DFT results

Calculations on gallium tantalate (Cmmm, orthorhombic) with SG4 yield a lowest optical phonon frequency at Γ (imaginary shown as negative) of 97.05 cm⁻¹, a mean high-frequency relative permittivity of 5.122 and a directionally averaged long-wavelength refractive index of 2.263.
With r²SCAN+rVV10, we obtain for Zr2HfS2Se4 (P3m1) a lowest optical phonon frequency at Γ (imaginary shown as negative) of 19.59 cm⁻¹.
With HSE06, we obtain for MoNbSi₄ (C2/m, monoclinic) (P = 1.5 GPa) a lowest optical phonon frequency at Γ (imaginary shown as negative) of 204.5 cm⁻¹.
With PBEsol, we obtain for Hg₂Ca (Imma, orthorhombic) a lowest optical phonon frequency at Γ (imaginary shown as negative) of 13.04 cm⁻¹.